Simulation summary

| Formula | Symmetry | Case | Method | Remark | Result |
|---|---|---|---|---|---|
| strained Si(001)-2x1:H (−3.0% in-plane, negative for compression) | - | reaction H* + H* → H2(g) (recombinative desorption) at neighbouring atoms of two dimers in one row (Si-H and Si-H), 2.22 nm² cell | transition-state theory on rev-vdW-DF2//r²SCAN+rVV10 | r2SCAN+rVV10 missed its lab check on barriers | log10 of the rate constant of crossing the barrier in s⁻¹ (400 °C) -1.2; log10 of the rate constant of crossing the barrier in s⁻¹ (600 °C) 2.4; log10 of the rate constant of crossing the barrier in s⁻¹ (800 °C) 4.7; log10 of the rate constant of crossing the barrier in s⁻¹ (1000 °C) 6.2 |
| a single Cu adatom on two layers of pseudomorphic Re on Ru(0001) | - | - | r²SCAN+rVV10 | not checked against measurements; the added element's arrangement is assumed | hopping diffusion barrier in the easiest direction 0.153 eV |
| an isolated pair of neutral Sb and Xe atoms | - | lowest electronic state found, classical scattering by the repulsive part of the potential, by centre-of-mass energy | scalar-relativistic LDA | not checked against measurements | momentum-transfer cross section (at 100 eV) 6.14 Å²; momentum-transfer cross section (at 300 eV) 3.83 Å²; momentum-transfer cross section (at 1000 eV) 2.14 Å²; momentum-transfer cross section (at 3000 eV) 1.14 Å² |
| bare (0001)-oriented Ru relative to (0001)-oriented β-Si₃N₄ with surface group densities of 6.0 nm⁻² for OH and 6.0 nm⁻² for NH | - | initial uptake of bis(ethylcyclopentadienyl)ruthenium after the inhibitor butanal (100 Pa; a full layer wherever it stays), precursor at 10 Pa | transition-state theory on r²SCAN+rVV10 (no better than guessing on published processes) | this method missed its lab check on sticking probabilities; first steps on ideal surfaces, not a film's selectivity; the slab has a lower form; this approach missed its lab check on selectivity; uptake on Ru(0001) is rough | log10 of the uptake rate on Ru(0001) over that on hydroxylated Si3N4 (150 °C) 10.7; log10 of the uptake rate on Ru(0001) over that on hydroxylated Si3N4 (250 °C) 7.3; log10 of the uptake rate on Ru(0001) over that on hydroxylated Si3N4 (350 °C) 5.1 |
| amorphous Al₂O₃ film surface with an areal OH density of 7.2/nm² | - | reaction [C2H5O]* + Ru(EtCp)2 → EtCp* + [C2H5O]Ru(EtCp) (Ru(EtCp)2 = bis(ethylcyclopentadienyl)ruthenium) at a full inhibitor layer of ethanol (bound by EtOH + OH* → C2H5O* + H2O; 5.4 per nm²), less one molecule per cell,, 1.11 nm² cell | rev-vdW-DF2//r²SCAN+rVV10 | not checked against measurements; a higher saddle may lie on the way; from a constrained structure, not a true saddle; one patch of a glass that a learned potential made; the products lie above the transition state; the slab has a lower form | transition-state energy (relative to the separated reactants) 3.50 eV |
| gas-phase ligand exchange Rh(CH2CHCHCH2)Cp + AlH3 → RhH(CH2CHCHCH2) + AlH2Cp | - | - | transition-state theory with Eckart tunneling on ωB97M-V//ωB97X-D3(BJ) | not checked against measurements; in ωB97M-V at 300 °C it's limited by the products' separation, so only an upper bound; one step's saddle wasn't found in DFT | log10 of the rate constant in cm³ molecule⁻¹ s⁻¹ (100 °C, high-pressure limit) -28.0; log10 of the rate constant in cm³ molecule⁻¹ s⁻¹ (200 °C, high-pressure limit) -23.5; log10 of the rate constant in cm³ molecule⁻¹ s⁻¹ (300 °C, high-pressure limit) -20.5; log10 of the rate constant in cm³ molecule⁻¹ s⁻¹ (400 °C, high-pressure limit) -18.4 |
| amorphous indium gallium zinc oxide with an atomic ratio of In:Ga:Zn = 3:2:1 | - | O atom (bonded to 3 In and 1 Zn; 3.95 Å from the defect) at an O vacancy holding one H (charge +1; as H on metal; the missing O was bonded to 3 In and 1 Ga; nearest metals Ga at 2.1 Å, In at 2.2 Å, In at 2.3 Å, In at 2.6 Å and Zn at 3.6 Å) | r2SCAN | such values missed their lab check; a learned potential made the glass | quadrupole coupling C_Q of ¹⁷O 3.43 MHz; field-gradient asymmetry η 0.28 |
| amorphous InGaZnO4 | - | O atom (neighbours Zn at 1.96 Å (which has 5 O), In at 2.04 Å (5 O), In at 2.13 Å (6 O)), defect-free, quenched sample 1, rearranged to a lower form, 1 eV broadening, energy scale calibrated to ZnO's measured peak | r²SCAN with a full core hole | such values missed their lab check; a learned potential made the glass | onset of the O K-edge absorption (where the cross-section reaches 0.25 Mb) 531.58 eV; centroid of the O K-edge absorption (over 528 to 548 eV) 538.21 eV; peak energy of the O K-edge absorption (1st of 2 peaks) 534.6 eV; peak energy of the O K-edge absorption (2nd of 2 peaks) 538.5 eV |
| gaseous SeCl4 | - | name: selenium tetrachloride | PBE0-D3(BJ)//ωB97X-D3(BJ) | not checked against measurements | vertical ionization energy 10.30 eV; adiabatic ionization energy (the cation is in loosely held pieces) 9.77 eV; vertical electron affinity 2.07 eV; anion vertical detachment energy 4.70 eV |
| amorphous SiO2 with 4.1 OH per nm² | - | butylphosphonic acid adsorbed, 1.45 nm² cell | r²SCAN+rVV10 | one patch of a glass that a learned potential made; the slab has a lower form | change in the cell's dipole moment on adsorption (positive if its positive end points outward) -0.05 e Å; zero-point correction to the adsorption energy 0.10 eV; harmonic entropy of adsorption (250 °C, 1 bar) -241 J/(mol K) |
| clean tungsten (110) surface | - | reaction SiMe2(nOct)(NMe2) → SiMe2(nOct)* + NMe2* (SiMe2(nOct)(NMe2) = (dimethylamino)dimethyl(octyl)silane), 1.48 nm² cell, gas at 10 Pa | transition-state theory on r²SCAN+rVV10 | this method missed its lab check on sticking probabilities; a lower path may exist; crowded by its periodic images; with estimated vibrations | log10 of the prefactor of the reaction from the adsorbed state in s⁻¹ (250 °C) 12.2; log10 of the rate constant of the reaction from the adsorbed state in s⁻¹ (250 °C) 6.2 |
| gaseous SnH(NMe2) | - | name: (dimethylamido)hydridotin | CCSD(T)//ωB97X-D3(BJ) | not checked against measurements | vertical ionization energy 8.43 eV; adiabatic ionization energy 7.87 eV; vertical electron affinity 0.38 eV; adiabatic electron affinity 0.58 eV; anion vertical detachment energy 0.77 eV |
| gaseous ZnMe(hfac)⁺ | - | doublet, cation of: (hexafluoroacetylacetonato)(methyl)zinc | ωB97X-D3(BJ) | - | Hirshfeld charge on the Zn atom 0.60 e; Hirshfeld charge on the methyl ligand -0.08 e; Hirshfeld charge on the hexafluoroacetylacetonato ligand 0.48 e; Hirshfeld spin population on the Zn atom 0.01; Hirshfeld spin population on the methyl ligand 0.00; Hirshfeld spin population on the hexafluoroacetylacetonato ligand 0.99 |
| CHCH₂CHC on Ir(211) | - | - | rev-vdW-DF2 | - | net Bader charge on the adsorbate -0.48 e; work function change on adsorption (one adsorbate per 1.09 nm²) -0.50 eV; highest harmonic wavenumber of the adsorbate 2998 cm-1 |
| gas-phase dissociation Hf(CF3)(OMe)3 → Hf(CF3)(OMe)2 + OCH3 | - | - | r²SCAN-D4//ωB97X-D3(BJ) | not checked against measurements | bond dissociation energy at 0 K 5.24 eV |
| Cl-covered Mo(100) at a coverage of 1.3 Cl atoms/nm², starting from the clean surface | - | removal of one surface atom as Mo(g), 0.79 nm² cell | rev-vdW-DF2//r²SCAN+rVV10 | not checked against measurements; a rebuilt layer, which a real surface needn't reach; an upper bound; r2SCAN+rVV10's magnetism here may be an artefact | removal energy (at the easiest site found, with any ligands taken from the surface) 7.07 eV |
| reaction Mo((CH3)3CN)2* → Mo((CH3)3CN)* + (CH3)3CN* on Si-terminated Mo3Si(110) | - | - | rev-vdW-DF2 | this method puts whole depositions too far uphill | reaction energy (each species adsorbed separately) 0.25 eV |
| hafnon (hafnium orthosilicate) | - | Hᵢ, charge +1, atom: O with 1 H at 1.00 Å, 1 Si at 1.71 Å and 2 Hf at 2.29 to 2.48 Å, 1.0 Å from the defect | r2SCAN | - | Bader charge of O (ground state) -1.47 e; change in the Bader charge of O (from the perfect crystal) 0.01 e |
| interstitial chlorine in amorphous gallium zinc oxide (Ga:Zn = 2:1) | - | at a site where it rests at charge -1 as a chloride ion, with Cl bonded to Ga at 2.29 Å, Ga at 2.60 Å, Fermi level at the conduction band minimum, against ½Cl2 | HSE06 | a learned potential made the glass; not checked against measurements; one site in one model | formation energy (charge -1) -0.96 eV |
| otherwise clean Si₀.₅Ge₀.₅(001)-(2×1) coherently strained to Si (−2.0% strain) | - | reaction SiCl3* → SiCl2* + Cl* (decomposition of an adsorbed fragment; the group's Cl moves to a surface Si atom that is two bonds from its site, and its Si atom bonds to a surface Ge atom that is two bonds from its site) at the two atoms of one dimer (Si-SiCl3 and Si-Cl), 2.36 nm² cell | HSE06-D3(BJ)//r²SCAN+rVV10 | not checked against measurements; one random arrangement of the alloy; the reference surface relaxed to a lower form | reaction energy (to the product, at the best site found) -0.40 eV |
| aqueous conversion of [WO2(C2H4NO2)(OH)(H2O)] (distorted octahedral, singlet, ligand bound by 1 amine N and 1 carboxyl O) to [WO2(C2H5NO2)(OH)2] (trigonal bipyramidal, singlet, ligand bound by 1 carboxyl O, protonated at amine N) | - | balanced by liquid water; ligand, in any protonation state: glycinate | ωB97M-V/SMD//B3LYP-D4 with no outer waters | not checked against measurements | standard Gibbs energy change at 25 °C 1.5 kJ/mol |
| Pca2_1 Hf₀.₅Zr₀.₅O₂ (001) slab in vacuum (2 cation layers) | - | polar axis c, Hf and Zr in alternate planes, with 2 H2O taken up on each face and 1 × (H⁺ taken off on the positive face and H⁺ added on the negative face) per 26 Å² cell | r²SCAN on r²SCAN+rVV10 geometries | not checked against measurements; rough, as the bare film leaves this phase | energy change from the bare film (per cell, taking up H2O, negative if favorable) -5.266 eV |
| reaction CH2CH* → CH2C* + H* on Si-terminated ZrSi2(021) (axes c < a < b) | - | - | optB88-vdW//rev-vdW-DF2 | the same calculation in rev-vdW-DF2 missed its lab check | activation barrier from the adsorbed reactant 0.95 eV |
| SiH2CH3 adsorbed on Si-terminated TiSi(210) (axes b < c < a) | - | - | rev-vdW-DF2 | this method missed its lab check | formation energy (against CH4(g), SiH4(g) and H2(g)) -0.84 eV |
| indium gallium oxide (amorphous, 3 In per 1 Ga) | - | O atom (neighbours Ga at 1.84 Å (which has 3 O), Ga at 1.92 Å (4 O), In at 2.26 Å (6 O); 2.2 Å from the defect) at an O vacancy (charge +1; the missing O was bonded to 1 In and 2 Ga; nearest metals Ga at 1.7 Å, In at 2.1 Å, Ga at 2.1 Å, Ga at 3.2 Å and In at 3.2 Å) | LAK on r²SCAN geometries | a learned potential made the glass; this form is never the stable one in HSE06 | net s spin on the atom (in its PAW sphere) 0.006 electrons; net p spin on the atom (in its PAW sphere) 0.068 electrons |
| TlMg₂Li | Fm-3m, no. 225 | r2SCAN structure | PBEsol + Boltzmann transport with a constant mean free path | not checked against measurements; the lattice has imaginary phonons at 295 K in one or more functionals | transverse orbital magnetoresistance Δρ/ρ (averaged over three axes, with field times mean free path at 100 T nm) 2.6 %; transverse orbital magnetoresistance Δρ/ρ (averaged over three axes, with field times mean free path at 1000 T nm) 78 %; longitudinal orbital magnetoresistance Δρ/ρ (averaged over three axes, with field times mean free path at 100 T nm) 1.7 %; longitudinal orbital magnetoresistance Δρ/ρ (averaged over three axes, with field times mean free path at 1000 T nm) 32 % |
| gas-phase reaction Hf(NMe2)4(PMe3) → Hf(NMe2)4 + PMe3 | - | - | ωB97M(2)//PBE0-D3(BJ) | not checked against measurements | bond dissociation enthalpy at 298 K 50.2 kJ/mol |
| polar orthorhombic (Pca21) HfO2 with Al on 6.25% of the cation sites and compensating vacancies on 1.56% of the O sites | - | (001) film at -2% biaxial strain, one quasi-random Hf30Al2O63 cell | r²SCAN+rVV10 | not checked against measurements | lattice constant a 5.118 Å; lattice constant b 4.898 Å; lattice constant c 5.094 Å |
| aqueous-phase reaction of HF₂⁻ with Si(OH)₃-SiH₂OH (Si cluster model) that breaks the Si-Si bond | - | 3 further explicit waters, etchant at 1 mol/L, associative path | ωB97M-V/SMD//B3LYP-D4 | this method missed its lab check | Gibbs energy of the reactant complex relative to the separated reactants (25 °C) 2.5 kJ/mol; Gibbs energy of the first transition state relative to the separated reactants (Si-F forms and H transfer, 25 °C) 33.8 kJ/mol; Gibbs energy of the first intermediate relative to the separated reactants (adduct, 25 °C) 27.6 kJ/mol; Gibbs energy of the second transition state relative to the separated reactants (Si-Si breaks, 25 °C) 60.9 kJ/mol; Gibbs energy of the second intermediate relative to the separated reactants (with the bond broken and a new group on the center, 25 °C) 31.7 kJ/mol; Gibbs energy of the third transition state relative to the separated reactants (2 H transfers, 25 °C) 40.5 kJ/mol |
| indium gallium oxide (amorphous, 1 In per 1 Ga) | - | H atom (neighbours In at 1.91 Å (which has 5 O), In at 2.13 Å (5 O), In at 2.44 Å (5 O); nearest O at 2.61 and 2.68 Å) at an O vacancy holding one H (charge +1; as H on metal; the missing O was bonded to 4 In; nearest metals In at 2.2 Å, In at 2.3 Å, In at 2.4 Å, In at 2.5 Å and In at 3.7 Å) | LAK on r²SCAN geometries | such values missed their lab check, which had only other elements; a learned potential made the glass | quadrupole coupling C_Q of ²H 0.046 MHz; field-gradient asymmetry η 0.36 |
| gas-phase reaction AlEt3(CO) → AlEt3 + CO | - | - | PBE0-D3(BJ) | - | Al-C distance to the leaving ligand in the reactant 2.194 Å; total Wiberg-Mayer bond order to the leaving ligand 0.49; relaxed force constant of the bond that breaks 45 N/m; Bader charge on the leaving ligand in the reactant -0.06 e; electronic dissociation energy to unrelaxed fragments 52 kJ/mol |
| Zr-substituted perovskite SrTiO₃ (6 Zr on Ti sites per 8 formula units) | - | one quasi-random cell, stress-free, space group P21, pseudocubic axes a ≤ b ≤ c, single domain at 0 K and fixed strain | r²SCAN+rVV10 with PBEsol's Born charges and ε∞ | this method missed its lab check; the cell is polar, so this may be a frozen ferroelectric's response; omits the quantum motion that keeps real SrTiO3 non-polar | mean static permittivity 45.8; static permittivity along a 53.5; static permittivity along b 48.6; static permittivity along c 35.3 |